Calculated properties

r²SCAN gives MgAl2B28 in P1 an electron effective mass of 0.89 m₀. r²SCAN predicts that Sr2CaAs2O8 in R-3m has a formation energy from the elements of -2.49 eV/atom. r²SCAN gives SnSc4C2S in P-6m2 a density of states at the Fermi level with spin-orbit coupling of 0.19 per eV per atom. r²SCAN gives copper silver sulfide in Cmcm a silver electric field gradient (Vzz) of -15.3 ×10²¹ V/m², an asymmetry parameter η of the Ag EFG tensor of 0.19, a copper electric field gradient (Vzz) of 11.6 ×10²¹ V/m², an asymmetry parameter η of the Cu EFG tensor of 0.09, an absolute value of the nuclear quadrupole coupling constant of copper of 61.5 MHz and a highest ν_NQR(Cu) of 30.8 MHz. r2SCAN+rVV10 predicts that strontium calcium lanthanum selenide (SrCaLa2Se4) in P2/m has a formation energy from the elements of -2.26 eV/atom. r²SCAN gives CaAu8Ga2 in C2/m a per-atom electron population of the occupied Au(5d) states of 9.7, an EF-referenced center of mass of the occupied Au 5d partial DOS of -4.85 eV, a per-atom electron population of the occupied Ga(4s) states of 1.4, an EF-referenced center of mass of the occupied Ga 4s partial DOS of -6.86 eV, a per-atom electron population of the occupied Ga(4p) states of 2.5 and an EF-referenced center of mass of the occupied Ga 4p partial DOS of -4.36 eV. r²SCAN gives PbHBrF2 in P2_1/m an average atomic basin volume of lead from Bader analysis of 21.9 Å^3, an average atomic basin volume of hydrogen from Bader analysis of 0.9 Å^3, an average atomic basin volume of bromine from Bader analysis of 31.2 Å^3 and an average atomic basin volume of fluorine from Bader analysis of 14.9 Å^3. r2SCAN+rVV10 gives cesium sodium neptunium bromide (CsNaNpBr6) in P-31c a magnetic moment of 0.33 μB/atom.